DFT results

InGaZnO$_{4}$ in the R3m structure with 11.1% Nb occupancy of the Ga positions (dopant density 1.4×10²¹ cm⁻³), periodically doped crystal, Ga and Zn segregated by layer, neutral dopants in a C$_{s}$ configuration, cell held at the pristine r2SCAN size and shape, no spin-orbit interaction by r²SCAN (remark: not checked against measurements; another form is close in energy, and other methods may prefer it) → mean energy of the minority-spin Nb d level in the conduction band (above the valence band edge) 4.49 eV, bottom of the minority-spin Nb d level in the conduction band (above the valence band edge) 4.04 eV, top of the minority-spin Nb d level in the conduction band (above the valence band edge) 4.86 eV, occupancy of the minority-spin Nb d level in the conduction band 0.0 %, share on Nb of the minority-spin Nb d level in the conduction band 60 %
β-Ga$_{2}$O$_{3}$ (C2/m) with substitutional Nb_Ga at a concentration of 1.6×10²¹ cm⁻³ (4.17% of Ga sites), uncharged dopants in a regular array, each next to 6 oxygen atoms, r2SCAN lattice as before doping, mirror-only site symmetry, SOC ignored by LAK on r2SCAN geometries (remark: not checked against measurements; dopant states pin the Fermi level, so the carrier count is an estimate) → mean energy of the minority-spin Nb d level in the conduction band (above the valence band edge) 5.98 eV, bottom of the minority-spin Nb d level in the conduction band (above the valence band edge) 5.53 eV, top of the minority-spin Nb d level in the conduction band (above the valence band edge) 6.43 eV, occupancy of the minority-spin Nb d level in the conduction band 0.0 %, share on Nb of the minority-spin Nb d level in the conduction band 62 %
InGaZnO$_{4}$ in the R3m structure with 25% Nb occupancy of the Ga positions (dopant density 3.1×10²¹ cm⁻³), periodically doped crystal, Ga and Zn segregated by layer, neutral dopants in a C$_{s}$ configuration, cell held at the pristine r2SCAN size and shape, no spin-orbit interaction by TASK on r2SCAN geometries (remark: not checked against measurements; another form is close in energy, and other methods may prefer it; its carriers are neither clearly free nor bound) → mean energy of the minority-spin Nb d level in the conduction band (above the valence band edge) 5.83 eV, bottom of the minority-spin Nb d level in the conduction band (above the valence band edge) 5.26 eV, top of the minority-spin Nb d level in the conduction band (above the valence band edge) 6.78 eV, occupancy of the minority-spin Nb d level in the conduction band 0.0 %, share on Nb of the minority-spin Nb d level in the conduction band 63 %